| compound | space group | system | theory | remark | surface energy per unit area [J m-2] | measured |
|---|---|---|---|---|---|---|
| CuCaAs | I41md, no. 109 | (110)-oriented surface, 7.2 Å thick | r2SCAN+D3(BJ)-ATM+SOC | doubtful: it includes the strain energy of another functional's geometry | 1.0 | - |
| Ti3Mo2Pt | P4/mmm | (110) surface, 4.4 Å film | PBEsol | - | 2.4 | - |
| Ti4TaAl5 | P2/m | (110) surface, 10.3 Å film | PBEsol | - | 2.3 | - |
| ZrHf3Mg3 | P63/m, no. 176 | (0001)-oriented surface, 4.9 Å thick | r2SCAN+SOC | - | 1.3 | - |
| SnAu3Sb2 | I4/mmm, no. 139 | (100)-oriented surface, 8.0 Å thick | PET-MAD-S 1.6 (machine-learned potential) | - | 0.6 | - |
| BiCa | P63/mmc, no. 194 | (10-10)-oriented surface, 8.4 Å thick | PBEsol | - | 0.5 | - |
| Mn2Pd3Au6 | C2/m | (001) surface, 9.8 Å film | PBEsol | - | 1.7 | - |
| sodium monouranate | Pbam, no. 55 | (100)-oriented surface, 14.2 Å thick | r2SCAN+D3(BJ)+SOC | doubtful: it includes the strain energy of another functional's geometry | 0.8 | - |
| AlGaIn3Sb5 | Imm2, no. 44 | (100)-oriented surface, 6.8 Å thick | HSE06 | - | 0.5 | - |
| CaZnOS | P63mc | (11-20) surface, 5.6 Å film | HSE06 | - | 0.8 | - |
| Mg3SSe2 | Immm | (100) surface, 9.5 Å film | PET-OMAD-S (machine-learned potential) | - | 0.9 | - |
| Mg2Si | P4/nmm | (100) surface, 6.2 Å film | r2SCAN | - | 0.9 | - |
| W4C3 | R-3m, no. 166 | (11-20)-oriented surface, 7.5 Å thick | r2SCAN+rVV10 | - | 2.9 | - |
| Cr7V | I4/mmm, no. 139 | (100)-oriented surface, 6.0 Å thick | vdW-DF2 | doubtful: it includes the strain energy of another functional's geometry | 2.8 | - |
| PdRhLaSbAs | P4/nmm, no. 129 | (100)-oriented surface, 13.4 Å thick | r2SCAN | - | 1.1 | - |
| Al2In3N2P3 | R3m, no. 160 | (11-20)-oriented surface, 3.8 Å thick | optB88-vdW | doubtful: it includes the strain energy of another functional's geometry | 0.8 | - |
| TbNaS2 | R-3m, no. 166 | (11-20)-oriented surface, 4.0 Å thick | SevenNet-0 (machine-learned potential) | - | 0.7 | - |
| Au4PtSc5 | P4/mmm, no. 123 | (101)-oriented surface, 9.9 Å thick | r2SCAN | - | 1.5 | - |
| RuCaP | P4/nmm, no. 129 | (100)-oriented surface, 12.1 Å thick | HSE12 | doubtful: it includes the strain energy of another functional's geometry | 1.2 | - |
| IrLaMgGe2 | I-4m2, no. 119 | (100)-oriented surface, 8.3 Å thick | r2SCAN | - | 1.3 | - |
| sodium tetrahydridoborate | P42/nmc, no. 137 | (110)-oriented surface, 9.0 Å thick | HSE06 | - | 0.1 | - |
| Bi4AuPd2 | R-3m, no. 166 | (10-11)-oriented surface, 7.8 Å thick | r2SCAN+SOC | doubtful: it includes the strain energy of another functional's geometry | 0.4 | - |
| Pt3Cu2 | P4/m | (110) surface, 4.3 Å film | MEAM (force field) | - | 1.9 | - |
| YB | Cmcm | (100) surface, 3.5 Å film | LDA | doubtful: it includes the strain energy of another functional's geometry | 1.7 | - |
| rock-salt indium monoarsenide | - | (110)-oriented surface, 12.0 Å thick | LDA | doubtful: it includes the strain energy of another functional's geometry | 0.7 | InAs (F-43m): surface energy 0.43 J/m² (single crystal, (110) face, indentation) |
| AlMnSi | P4/nmm, no. 129 | (100)-oriented surface, 9.5 Å thick | SevenNet-l3i5 (machine-learned potential) | - | 1.8 | - |
| Y2CaTe3 | Immm, no. 71 | (010)-oriented surface, 9.2 Å thick | PBEsol | - | 0.4 | - |
| PdSrAs | P63/mmc, no. 194 | (11-20)-oriented surface, 6.4 Å thick | PBEsol | - | 1.1 | - |
| RuTa11 | Immm, no. 71 | (001)-oriented surface, 6.9 Å thick | PBEsol | - | 2.8 | - |
| InGa3N2As2 | R3m | (11-20) surface, 5.4 Å film | LDA | doubtful: it includes the strain energy of another functional's geometry | 0.5 | - |
| Cu2Al | P-3m1 | (10-10) surface, 3.6 Å film | r2SCAN+D3(BJ)-ATM | - | 2.0 | - |
| HfNb2P | Cmcm | (010) surface, 4.9 Å film | PET-OMat-S (machine-learned potential) | - | 2.2 | - |